First-principles data

Formula  System  Method  Remark  Result
•N≡Ga2Al dangling bond with an added F, near the interface of Si3N4 on polar-face Al0.25Ga0.75N  1.0 Å into the Al0.25Ga0.75N from interface 2, the N face, (000-1), of Al0.25Ga0.75N against Si3N4  TASK  one site in one model; the glass itself may hold the carrier; a lower structure may be missing; the passivant doesn't stay bonded at the defect; the defect moves or rebonds away from this site; a nearby site is lower; a lower state of another sort isn't counted; its depth differs with its charge; the same calculation in HSE06 missed its lab check  transition level above valence band of Al0.25Ga0.75N (0/-1) 0.87 eV
substitutional N on the O site near the interface of Al2O3 on Al0.25Ga0.75N(0001)  1.0 Å into the amorphous Al2O3 from interface 1, the Ga face, (0001), of Al0.25Ga0.75N against Al2O3, at a site bonded to 2 Al + 1 Ga  HISS  one site in one model; a metastable level in HSE06; includes a wider rearrangement of the stack; not converged with the cell's size; the same calculation in HSE06 missed its lab check  transition level above valence band of Al0.25Ga0.75N (+2/+1) 2.01 eV